First-principles data

We ran r2SCAN on Pd₃Se₄ (1 1 0) [C2/m] (t_film = 10.9 Å) and found that its N(E) within ~0.2 eV of EF is 0.434 states/eV per atom.

When a Hf-on-Ca substitution (HfCa) (next to 12 Al, 3 Ba and 1 Ca) in Al₈BaCa₃ [P3m1] (substituted fraction x = 1/9) is calculated with r2SCAN, the N(E) within ~0.4 eV of EF is 0.462 states/eV per atom.

We ran r2SCAN on In₂SrY₃ (1 1 0) [Pmc2₁] (t_film = 4.7 Å) and found that its N(E) within ~0.2 eV of EF is 1.050 states/eV per atom.

We ran PBEsol on the (10-10) surface of La4AgZn2Al [R-3m] (4.6 Å film) and found that its work function φ is 2.88 eV.